Calculated properties

With vdW-DF2, we obtain for tetragonal Be₂CdSe₄Zn (I4̄2m, #121) a mean electron mass of 0.13 electron masses.